First-principles data

When a Ge_In center (next to 1 As and 3 Sb) in In₂AlAsSb₂ [P3m1] (under +2% of biaxial strain in the (0001) plane (on the ordered crystal's own axes), 1 in 8) is calculated with DFT-LDA (remark: doubtful), the substitutional energy is 0.80 eV.
When a neutral V_B center in B₄SbP₃ [P4̄3m] (32-atom cell) is calculated with DFT (PBE), the mean outward relaxation of the nearest neighbours around the defect is -0.066 Å and the maximum host-atom displacement is 0.531 Å.
When SrSi2 [R-3m] is calculated with DFT (PBE), the N(E) within ~0.2 eV of EF is 0.211 states/eV per atom and the average vF is 4.513 10⁵ m/s.
When a sheet of BN [P-6m2] (3 layers) is calculated with DFT-LDA, the ionization energy is 6.04 eV.
We ran GFN1-xTB (tight binding) on a neutral C-on-Si antisite (site 1 of 2) in Ge3Si2C [P3m1] (24-atom cell) and found that its N(E) within ~0.4 eV of EF is 0.146 states/eV per atom.
We ran DFT (PBEsol) on a TiGeSi(110) slab [F222] (6.4 Å film) and found that its N(E) within ~0.2 eV of EF is 0.508 states/eV per atom.
We ran DFT (PBE) on TiVC₂ [R3̄m] and found that its V/N is 9.5 Å³ per atom.
When a thin (0001)-oriented layer of copper (Cu) (about 8 Å thick) is calculated with r2SCAN meta-GGA, the computed E_gap is 0.00 eV.